optB88-vdW//rev-vdW-DF2 predicts that the surface reaction SiCl4* → SiCl3* + Cl* over MnP-structured RhSi(011), Si-terminated, axes b < a < c, with a preadsorbed Rh density of 20.2 per nm² (supercell area of 1.58 nm²) (remark: the same calculation in rev-vdW-DF2 missed its lab check on clean surfaces' barriers; the saddle is mainly another motion than the bond's breaking) has a barrier height from the adsorbed reactant to the transition state of 0.18 eV and an ETS relative to the gas-phase reactant of -0.70 eV.
HSE06 on r2SCAN geometries predicts that an In atom (bonded to 5 O; 3.26 Å from the defect) at interstitial H (charge -1; as a hydroxyl; nearest metals Zn at 2.4 Å, Ga at 2.4 Å, In at 2.6 Å, In at 2.8 Å and Zn at 3.0 Å) in a-In–Ga–Zn–O with cation ratio In:Ga:Zn = 2:1:3 (remark: such values missed their lab check, which had only other elements; a learned potential made the glass; metals trap two of the electrons, and in HSE06 such forms are almost never as stable as charge +1) has a QCC C_Q for In-115 of 324 MHz.
RPBE gives O transport along the (11-21)/[1-100] symmetric tilt grain boundary in hexagonal close-packed Ti (remark: the same calculation in r2SCAN missed its lab check) a segregation energy, E_seg, with respect to the most stable bulk site in Ti (negative for attraction) of -0.01 eV.
GGA-PBEsol predicts that the band of the bend of OH bonded to Ga and In (the higher in wavenumber of 2 such; one mode per cell) at the reacting site after the step O-AlCl2* + H2O → O-AlCl(OH)* + HCl (earlier: AlCl3 monomer binds at O-H and loses Cl as HCl) on amorphous InGaZnO4 surface carrying 6.9 × 10¹⁴ OH/cm² (1.2 nm² surface cell) (remark: such values missed their lab check in r2SCAN+rVV10; one small patch, and a learned potential made the glass; the product may have lower forms) has a harmonic wavenumber of 1112 cm^-1.
HSE06 on r2SCAN geometries gives 3C-SiC (space group F-43m) with 1.56% of the C atoms replaced by Pb (7.6×10²⁰ cm⁻³) (periodically repeated neutral dopants, lattice constants fixed at the undoped r2SCAN values, no SOC) (remark: not checked against measurements) a number of free carriers each dopant contributes to the host bands of 0.00 and a theoretical Eg (undoped host) of 2.223 eV.
HSE gives oxygen interstitial defect in amorphous In-Ga-Zn oxide of metal composition In:Ga:Zn = 5:1:6 (Fermi level at the conduction band edge, relative to ½O2) (remark: a learned potential made the glass; not checked against measurements, and a related check on crystals missed) a root-mean-square deviation of the formation energy from its site average, charge -2 of 0.30 eV.
rev-vdW-DF2 gives the band of the antisymmetric Mo-F stretch of F bonded to Hf and Mo (one mode per cell) at the reacting site after the step MoF6 → MoF5* + F* on bare monoclinic HfO2(-111) (1.3 nm² cell) (remark: such values missed their lab check in r2SCAN+rVV10; other bonds also changed, which the equation doesn't show; the product may have lower forms; less sure, as it couples to atoms that were held) a harmonic wavenumber of 392 cm^-1.
r²SCAN gives an In atom (bonded to 6 O; 3.60 Å from the defect) at an O vacancy (charge +2; the missing O was bonded to 4 In; nearest metals In at 2.3 Å, In at 2.5 Å, In at 2.5 Å, In at 3.1 Å and In at 3.6 Å) in amorphous In-Ga-Zn oxide (In:Ga:Zn = 10:1:1) (remark: not checked against measurements; a learned potential made the glass; without the cell's charged background, about 0.2 eV higher per unit of positive charge; with the core hole its sign may differ) an initial-state In 1s core-level shift (CLS) from the mean In binding energy in the defect-free film of -0.14 eV and an initial-state In 1s core-level shift (CLS) from the same atom's binding energy in the pristine structure of 0.14 eV.